a Si dangling bond (backed by two Si and one O) near the interface of SiO2 on Si(001) (model 3), 0.7 Å into the Si from interface 2, total charge 0, reaction: Si-H + HF → Si-F + H2 / HISS + transition-state theory with a kT/h prefactor (remark: one path at one site in one model; an end point may not be fully relaxed; the products have a lower arrangement; not checked against measurements) / log10 of the zero-point-corrected reverse rate per second (at 125 °C) -7.6 / log10 of the zero-point-corrected reverse rate per second (at 400 °C) 1.0